Calculated properties

monoclinic HfO2 (space group P21/c), Si on Hf's site next to W on Hf's site, net spin 1 μB at charge +1 and 2 μB at charge 0, in a metastable form at charge +1 by HSE06 hybrid DFT (remark: the carrier changes its orbital on the way; the host also self-traps holes; from an extrapolated curve; such barriers missed their lab check, and real ones can be far lower) → classical hole-capture energy barrier from the crossing of the configuration-coordinate curves, initial charge 0 1.59 eV
ordered Hf0.5Zr0.5O2 (space group No. 7), point defect Ti_Hf, net magnetization 0 μB (q = 0), 1 μB (q = -1) by DD-r2SCAN (remark: from an extrapolated curve; such barriers missed their lab check, and real ones can be far lower) → classical electron capture barrier at charge 0 from the configuration coordinate diagram 0.35 eV
monoclinic gallium sesquioxide, point defect Nb_Ga, Ga site with O coordination number 6 and average bond distance 2.00 Å, supercell moment 0 μB for charge +2, 1 μB for charge +1 by HISS (remark: the host also self-traps holes; such barriers missed their lab check, and real ones can be far lower) → classical hole-capture energy barrier from the crossing of the configuration-coordinate curves, initial charge +1 1.37 eV, Marcus-theory energy barrier to hole capture, initial charge +1 1.12 eV